Simulation summary

When the aqueous cleavage of the Zr-N bond of Zr(OH)3-NHZr(OH)3 (a cluster model of the oxidised surface of a nitride of Zr) by HCl (3 further explicit waters, etchant at 1 mol/L, its parts already together, a path on which the metal first binds the new group) is calculated with ωB97M-V/C-PCM//B3LYP-D4 (remark: this method missed its lab check; rough, as its top isn't a saddle; the metal has fewer neighbors than in many solids, so may react far more easily than its film; the metal may hold too few waters; ωB97M-V's barriers on metals are below measured ones; forms with a further bridge, which can be much lower, were left out), the Gibbs energy barrier at 25 °C (largest rise from the reactants or any minimum reached first) is 85.0 kJ/mol and the log10 of the Eyring rate per bond in s⁻¹ (25 °C, 1 mol/L of preassociated etchant) is -2.1.

We ran ωB97M-V/C-PCM//B3LYP-D4 on the reaction of Si(NH2)3-NH2 (SiN cluster model) with liquid water to break the Si-N bond (associative mechanism in pure water, 3 extra explicit H2O, alternative to the lowest-energy path found) (remark: this method missed its lab check; ωB97M-V's Si-N barriers are far below those from measured etch rates) and found that its Gibbs energy barrier at 25 °C (largest rise from the reactants or any minimum reached first) is 82.6 kJ/mol.